First-principles data

Crystal, Symmetry, System, experimental value, Functional, Remark, Surface energy [J/m²]
NaSnF2Cl(110) slab, "P2_1/m, #11", d_slab = 10.0 Å, -, HISS, doubtful: it includes the strain energy of another functional's geometry, 0.20
TaNb2Mo3(101) slab, "P4/mmm, #123", d_slab = 12.1 Å, -, r2SCAN, -, 3.18
discandium carbide (Sc2C), "P-3m1, #164", "(11-20) face, d_slab = 8.2 Å", -, r2SCAN, -, 1.72
CoCuSn4(11-20) slab, "R-3m, #166", d_slab = 8.8 Å, -, PBEsol, -, 0.75
ordered GeS0.4Se0.4Te0.2(11-20) slab, "R3m, #160", d_slab = 3.9 Å, -, PET-OMat-S (machine-learned potential), -, 0.15
SrHSBr(11-20) slab, "P6_3mc, #186", d_slab = 9.3 Å, -, rev-vdW-DF2, doubtful: it includes the strain energy of another functional's geometry, 0.37
CsSrSbBr6(11-20) slab, "P312, #149", d_slab = 3.8 Å, -, PBEsol, -, 0.18
CaAuAs(11-20) slab, "P-6m2, #187", d_slab = 10.8 Å, -, r2SCAN+rVV10+SOC, doubtful: it includes the strain energy of another functional's geometry, 1.04
KCuH2, C2/m, "(110) surface, 12.5 Å film", -, LDA, doubtful: it includes the strain energy of another functional's geometry, 0.69
Sr2AsCl(11-20) slab, "R-3m, #166", d_slab = 11.1 Å, -, r2SCAN, -, 0.74
SrIrZnSn(11-20) slab, "R3m, #160", d_slab = 4.4 Å, -, MACE-MPA-0 (machine-learned potential), -, 0.70
4H-Ag, P63/mmc, "(10-11) surface, 6.6 Å film", Ag (Fm-3m): mean surface energy = 1.14 J/m² (crystal-vapour), EAM (force field), -, 0.68
Ti5WGe2Si2(100) slab, "Cmmm, #65", d_slab = 3.5 Å, -, HSE06, doubtful: it includes the strain energy of another functional's geometry, 1.93
IrCo2Ni(11-20) slab, "P-6m2, #187", d_slab = 3.9 Å, -, LDA, doubtful: it includes the strain energy of another functional's geometry, 3.40
SrIrZn2(11-20) slab, "R-3m, #166", d_slab = 8.6 Å, -, MS-B86bl, doubtful: it includes the strain energy of another functional's geometry, 1.02
L12 FePd3(311) slab, -, d_slab = 5.8 Å, -, PET-OMat-S (machine-learned potential), -, 1.67